DFT results

Within r²SCAN on r²SCAN+rVV10 geometries, the reaction P=O + NH3 → P(NH2)-OH of one molecule with one P=O bond in phosphosilicate glass (PSG) with P:Si = 1:8 (Si32P4O74 model) (at one 1.45 Å bond picked for a low transition state and for a low product, with the attacked P bonded to 4 O, and the double bond's O to 1 P) (remark: barely checked against measurements; the glass is a bond-switching model; probably about 0.2 eV too low, to judge by coupled cluster on molecules) is found to have an E_TS (vs. free gas + empty glass) of 1.49 eV. Within LC-ωPBE-D3(BJ)/SMD//B3LYP-D4, neutral Ge–Si bond hydrolysis in GeH(SiH3)2–SiH3 (SiGe cluster model) in water (3 further explicit waters, in pure water, an alternative to the lowest path found, direct path with no adduct) (remark: this method missed its lab check; rough, as a constrained structure stands in for a saddle; ωB97M-V's barriers for Ge and SiGe are far above those from measured etch rates) is found to have a largest free energy barrier at 25 °C measured from the reactants or any preceding minimum of 216.8 kJ/mol.